Simulation summary

tetragonal Sc₃AlTe₄Se₂ (I4₁/amd), interstitial copper
functional: r²SCAN+rVV10
change in total cell magnetisation on addition of one copper atom: 0.00 μ_B